Simulation summary

Formula & Symmetry & System & Theory & Remark & A$_{iso}$(²⁹Si) [MHz] & Axial component b of the ²⁹Si hyperfine tensor (A∥ = a + 2b) [MHz] \\
\hline
diamond cubic Si & Fd-3m & interstitial C next to interstitial C, charge -1, spin 1/2, about Cs symmetry, nucleus: Si with 4 Si at 2.32 to 2.36 Å, 3.43 Å from the atom with the most spin, mean of 2 alike & DD-PBE0 on HSE06 geometries & the isotropic part lacks core polarization & -34.4 & -4.65 \\